{"formula": "TiO2", "sg": "P63/mmc", "xc": "PBEsol", "average ε∞": 3.209, "lab value": "TiO2 (rutile, P42/mnm): electronic permittivity = 7.33 (low temperature)"}